Simulation summary

crystal & space group & functional & κ$_{ph}$(300 K) along a from HSE06 Boltzmann transport calculations [W/m-K] & κ$_{lat}$ along the b axis at 300 K from the phonon Boltzmann equation in HSE06 [W/m-K] & HSE06 κ$_{ph}$(300 K) along the crystallographic c axis from the Peierls–Boltzmann equation [W/m-K] & Λ$_{50}$ at 300 K (phonon BTE, HSE06) [nm] & directionally averaged lattice thermal conductivity κ$_L$ of the isotopically pure crystal at 300 K from the HSE06 phonon BTE [W/m-K] & four-phonon scattering fraction for heat-carrying phonons at 300 K (BTE, HSE06) [%] & experimental value \\
\hline
Sr$_2$Bi$_2$O$_5$ & P2$_1$/m & HSE & 1.48 & 3.00 & 2.99 & 34.5 & 2.46 & 7.4 & - \\
ScAsTe & Pnma & HSE & 4.84 & 6.47 & 4.07 & 29.9 & 5.19 & 3.7 & - \\
HgGa4As4S & R3m & HSE & 9.16 & 9.16 & 1.74 & 30.6 & 6.78 & 15.0 & - \\
HgGa4P4Se & R3m & HSE & 7.93 & 7.93 & 1.67 & 31.1 & 6.03 & 13.9 & - \\
LuInO$_3$ & R$\bar{3}$ & HSE & 11.08 & 11.08 & 11.01 & 146.7 & 11.06 & 4.0 & - \\
ZnAlON & Pmc2$_1$ & HSE & 30.04 & 23.12 & 26.74 & 179.5 & 27.61 & 7.5 & - \\
perovskite calcium stannate & - & HSE & 6.27 & 6.93 & 6.80 & 37.6 & 6.73 & 13.1 & thermal conductivity 0.0327 W/(cm K), or 3.27 W/(m K) (ceramic, 318.7 K, sample density 5.08 g/cm3, water absorption 0.57%, longitudinal heat flow), thermal conductivity 0.03 W/(cm K), or 3 W/(m K) (337.4 K, specimen density 5.08 g/cm3, 0.57% water absorption, second run) \\
ilmenite-type zinc metatitanate & - & HSE & 5.99 & 5.99 & 4.62 & 29.0 & 5.58 & 14.4 & - \\